Calculated properties

## gas-phase ion-pair formation e⁻ + Ru(chd)(CO)3 → Ru(chd)(CO)2⁻ + CO⁺ + e⁻, chd: 1,3-cyclohexadiene
ωB97M-V//ωB97X-D3(BJ) results
remark: not checked against measurements
thermochemical threshold Eth(0 K): 14.71 eV

## cubic diamond (carbon), substitutional Rh, minimum-energy configuration at every charge state
DD-r2SCAN results
remark: the spin is unsure
lowest principal elastic dipole moment at charge -1 and EF = Ev (positive sign: defect expands the lattice): 25.7 eV
middle principal elastic dipole moment at charge -1, Fermi level at VBM (sign convention: positive expands the crystal): 26.6 eV
largest elastic dipole eigenvalue at charge -1, Fermi energy at the valence-band maximum (positive if the lattice expands): 60.6 eV